DFT results

Calculations on Co6Ga5Ge (space group Cmmm) with PBEsol yield a DOS within ~0.4 eV of EF of 0.584 states/eV per atom, a spin polarization around the Fermi energy of 19.41 % and a largest atomic spin magnetic moment of 0.362 μ_B.

Calculations on NbNiCuAl (space group I-4m2) with HSE06 yield a DOS within ~0.4 eV of EF of 0.378 states/eV per atom.

With PBEsol, we obtain for Ga substituting for Si in CsCl-type CoSi (space group Pm-3m) (1 in 16) a DOS within ~0.4 eV of EF of 0.661 states/eV per atom, a spin polarization around the Fermi energy of -35.25 %, a total magnetic moment per cell of 8.189 μ_B and a largest atomic spin magnetic moment of 0.565 μ_B.

With vdW-DF3-opt2, we obtain for a Mg-for-In substitution (site 1 of 2) in tetragonal Sc12TiIn3 (space group P4/mmm) (1 out of 6) a DOS within ~0.4 eV of EF of 1.452 states/eV per atom.

Calculations on a neutral Co vacancy (site 2 of 2) in MgCo (space group Fd-3m) (24-atom cell) with r2SCAN yield a DOS within ~0.4 eV of EF of 0.637 states/eV per atom, a spin polarization around the Fermi energy of -44.94 %, a total magnetic moment per cell of 17.73 μ_B and a largest atomic spin magnetic moment of 1.945 μ_B.

With MS1, we obtain for a Li-for-Pd substitution (next to 2 Au and 10 Pd) in cubic Pd7Au (space group Fm-3m) (1 out of 28) a DOS within ~0.4 eV of EF of 1.360 states/eV per atom.

Calculations on monoclinic Zr4AsSe5 (space group C2/m) with LDA yield a DOS within ~0.4 eV of EF of 0.402 states/eV per atom.

Calculations on neutral antisite Ag on the Pd sublattice in CuPt-type PdAg (32 atoms per supercell) with SG4 yield a DOS within ~0.4 eV of EF of 0.489 states/eV per atom.

Calculations on tetragonal V4Fe3Co (space group P4/mmm) with PBEsol yield a DOS within ~0.4 eV of EF of 1.311 states/eV per atom, a spin polarization around the Fermi energy of 44.58 % and a largest atomic spin magnetic moment of 1.195 μ_B.

Calculations on L10 NiFe (space group P4/mmm) with r²SCAN+rVV10 yield a DOS within ~0.4 eV of EF of 0.612 states/eV per atom, a spin polarization around the Fermi energy of -56.61 % and a largest atomic spin magnetic moment of 2.943 μ_B. Experiment gives Fe0.5Ni0.5 (alloy, Fm-3m) an ordered moment of 2.6 μB (for Fe, neutron diffraction and magnetometry).

Calculations on a neutral Te vacancy (next to 3 Cd and 3 Sn) in Cd4SnS3Te2 (space group Cm) (30-atom cell) with r²SCAN+SOC yield a DOS within ~0.4 eV of EF of 0.153 states/eV per atom.

Calculations on neutral antisite Ru on the Ir sublattice in orthorhombic RuIrO4 (space group Cmmm) (24 atoms per supercell) with N12 yield a DOS within ~0.4 eV of EF of 0.550 states/eV per atom.

With r2SCAN, we obtain for a neutral native Ba interstitial in cubic BaSrCaFeO6 (space group F-43m) (30 atoms per supercell) a DOS within ~0.4 eV of EF of 0.200 states/eV per atom, a spin polarization around the Fermi energy of -73.79 %, a total magnetic moment per cell of 10 μ_B and a largest atomic spin magnetic moment of 2.382 μ_B.

Calculations on IrCu2Al9 (space group P4/mmm) with HISS yield a DOS within ~0.4 eV of EF of 0.253 states/eV per atom.

Calculations on a Pt-for-Ag substitution in orthorhombic Ca2AgSi3 (space group Fmmm) (1 out of 4) with rMS-RPBEl yield a DOS within ~0.4 eV of EF of 0.231 states/eV per atom.

With HISS, we obtain for monoclinic V10Mo (space group C2/m) a DOS within ~0.4 eV of EF of 1.100 states/eV per atom.

With HSE06, we obtain for a neutral Pd vacancy in Pd2ZnIn (space group Fm-3m) (32-atom cell) a DOS within ~0.4 eV of EF of 0.259 states/eV per atom.

With SG4, we obtain for the neutral H interstitial in triclinic Nb3WO6 (space group P1) (30 atoms per supercell) (remark: doubtful: the cells may differ in a second way, such as a distortion that only some of them made, so their differences needn't come from the stated change) a DOS within ~0.4 eV of EF of 0.390 states/eV per atom.

With BLYP, we obtain for Fe substituting for Co (site 1 of 5) in RhCo4 (space group P-6m2) (12.5% Fe) a DOS within ~0.4 eV of EF of 1.267 states/eV per atom, a spin polarization around the Fermi energy of -25.65 %, a total magnetic moment per cell of 14.69 μ_B and a largest atomic spin magnetic moment of 2.384 μ_B.

Calculations on a Cu-for-Pd substitution (site 5 of 7) in orthorhombic Pd13Ag3 (space group Amm2) (1 out of 26) with r2SCAN yield a DOS within ~0.4 eV of EF of 1.284 states/eV per atom.

With r²SCAN+SOC, we obtain for neutral antisite Au on the Ga sublattice in triclinic Au6Cu3Ga2 (space group P-1) (33 atoms per supercell) a DOS within ~0.4 eV of EF of 0.278 states/eV per atom.

Calculations on rhombohedral Ti2VRuO6 (space group R3) with r2SCAN yield a DOS within ~0.4 eV of EF of 0.412 states/eV per atom, a spin polarization around the Fermi energy of 69.88 % and a largest atomic spin magnetic moment of 1.986 μ_B.

With PBEsol, we obtain for orthorhombic Ta5Ga2Si (space group Fmmm) (remark: doubtful: it relaxed to a cell whose proportions differ from the given one's by over 8%) a DOS within ~0.4 eV of EF of 0.421 states/eV per atom.

With HSE06, we obtain for a Cl-for-O substitution (site 3 of 3) in rhombohedral CuInO3 (space group R3m) (1 out of 21) a DOS within ~0.4 eV of EF of 0.103 states/eV per atom.